{"formula": "Sc2BiTe3", "sg": "P-3m1", "xc": "r2SCAN+D4", "formation energy per atom [eV/atom]": -1.1}
{"formula": "GaBiO3", "sg": "R3c", "xc": "HSE06", "remark": "with spin-orbit coupling", "energy relative to the most stable decomposition products [meV atom⁻¹]": 83}
{"formula": "Rh4La2CaNaO12", "sg": "Pm", "case": "j: 0.2, double counting: following, bands: r2scan, kelvin: 600", "xc": "r2SCAN+DMFT at 600 K with J = 0.2 eV", "change in resistivity ρ on lowering the assumed scattering rate from Γ to Γ/10 [%]": 43, "κ_e(600 K) from paramagnetic DMFT [W/(m·K)]": 2.7}
{"formula": "SrCs2O2", "sg": "Ibam", "xc": "r2SCAN", "V/N [A^3/atom]": 27}
{"formula": "ReTeSe", "sg": "F-43m", "xc": "HSE06 with spin-orbit coupling", "difference between the direct and fundamental band gaps (HSE06+SOC) [eV]": 0.42, "HSE06 energy gap without minus with spin-orbit interaction [eV]": 0.23}
{"formula": "W2N3", "sg": "P63/mmc", "xc": "r2SCAN", "mass density [g/cm³]": 11.80, "energy relative to the most stable decomposition products [meV atom⁻¹]": 376, "cohesive energy of the solid [eV/atom]": 6.25, "DOS at the Fermi level [per eV per atom]": 0.37}
{"formula": "GaSiPN4", "sg": "R-3", "xc": "HSE06", "calculated direct gap E_g^dir [eV]": 5.74}
{"formula": "CsSi8H", "sg": "P2/m", "xc": "r2SCAN", "mass density [g/cm³]": 2.77, "energy relative to the most stable decomposition products [meV atom⁻¹]": 24, "cohesive energy of the solid [eV/atom]": 4.08}
{"formula": "ZrRaS3", "sg": "P63/mmc", "case": "(30-31) surface", "xc": "r2SCAN+rVV10", "surface energy per unit area [J m⁻²]": 0.5}
{"formula": "Hf2MgLuN4", "sg": "I-4m2", "xc": "r2SCAN", "shear modulus μ [GPa]": 173, "Young's modulus of elasticity [GPa]": 414}
{"formula": "Al2MgTe4", "sg": "I-4", "xc": "Boltzmann equation in r2SCAN+rVV10", "r2SCAN BTE coherent share of κ_lat at 300 K [%]": 1.00, "lattice thermal conductivity anisotropy κ_max/κ_min at 300 K (dispersion-corrected r2SCAN)": 1.3, "vdW-corrected r2SCAN phonon thermal conductivity κ_ph in the direction of poorest heat conduction at 300 K [W/(m·K)]": 4.62, "mean relative phonon linewidth at 300 K (dispersion-corrected r2SCAN) [%]": 0.7, "r2SCAN BTE lattice thermal conductivity at 300 K, averaged over x, y and z [W/(m·K)]": 5.11}
{"formula": "HfO2", "sg": "Pnma", "case": "(1 0 0) surface", "xc": "r2SCAN", "surface energy per unit area [J m⁻²]": 1.1}